DFT results

ZrTa2 (P63/mmc, No. 194), (10-10) slab, film thickness 4.8 Å by r2SCAN+D3(BJ) => specific surface energy 2.41 J m⁻²
LaZrCo10 (Pmmm, No. 47), Va_Co^× (site 3 of 5), simulation box of 24 atoms by PBEsol => electronic DOS in a window of about ±0.4 eV centered on the Fermi energy 1.351 states/eV per atom, degree of spin polarisation around E_F -57.98 %, net spin magnetization integrated over the cell 24.35 Bohr magnetons, maximum spin magnetic moment on a single atom 1.470 Bohr magnetons
In2Ga2PSb3 (Cm, No. 8), Va_In^× (site 3 of 4), 48-atom simulation cell, with respect to the elemental phases by LDA (remark: doubtful: it includes the strain energy of another functional's geometry) => E_form 1.80 eV
Zr3Ge2 (P4/mbm), Hf substituting for Zr (6-fold site), 16.7% Hf by PBEsol => electronic DOS in a window of about ±0.4 eV centered on the Fermi energy 0.694 states/eV per atom
Zr5Al3 (I4/mcm, No. 140), (101) slab, film thickness 12.0 Å by HSE06 => workfunction 3.73 eV [measured: Zr5Al3 (phase not stated): work function = 3 eV (1550 K, approximate)]
LiCu2Si (Fm-3m, No. 225), (110) slab, film thickness 8.0 Å by PBEsol+D3(BJ) (remark: doubtful: it includes the strain energy of another functional's geometry) => specific surface energy 1.96 J m⁻²
D019 Ni3Sn, (0001) slab, film thickness 8.4 Å by r2SCAN => workfunction 4.81 eV
Ag3Sn (Imm2, No. 44), (100) slab, film thickness 9.4 Å by HSE06 (remark: doubtful) => electronic DOS in a window of about ±0.2 eV centered on the Fermi energy 0.373 states/eV per atom
Pt5Pd3 (P4/mmm, No. 123), (110) slab, film thickness 7.8 Å by r2SCAN+rVV10 => electronic DOS in a window of about ±0.2 eV centered on the Fermi energy 1.647 states/eV per atom
Nb2Fe (I4/mcm, No. 140), (100) slab, film thickness 9.0 Å by r2SCAN => workfunction 3.45 eV
Ir12Ni3Ru (Immm, No. 71) by N12 (remark: doubtful: it includes the strain energy of another functional's geometry) => ΔH_mix relative to Ir3Ni (I4/mmm) and Ir3Ru (I4/mmm) 5.706 meV per atom
Ca3Ag2Al7 (R-3m) by PBEsol => electronic DOS in a window of about ±0.4 eV centered on the Fermi energy 0.395 states/eV per atom
YZrSb (I4/mmm, No. 139) by optB88-vdW => electronic DOS in a window of about ±0.4 eV centered on the Fermi energy 0.932 states/eV per atom
BaSr5O6 (C2/m), (010) surface, 5.5 Å film by r2SCAN => specific surface energy 1.55 J m⁻²
UN2 (Fm-3m, No. 225), (111) slab, film thickness 18.1 Å by PBEsol => electron affinity (EA) 4.69 eV
RbK5As2 (P3m1, No. 156), (11-20) slab, film thickness 5.8 Å by PBEsol => specific surface energy 0.17 J m⁻²